1. hexagonal La$_2$O$_3$ (#164), native O interstitial (O$_{\mathrm{i}}$), charge -1, spin 1/2, about C2h symmetry, nucleus: La with 8 O at 2.35 to 2.85 Å, 2.65 Å from the atom with the most spin, mean of 4 alike: DD-PBE0 on HSE06 geometries (remark: this charge is never the stable one; the isotropic part lacks core polarization) isotropic ¹³⁹La hyperfine coupling a -13.4 MHz, axial ¹³⁹La hyperfine coupling b (A∥ = a + 2b) 1.73 MHz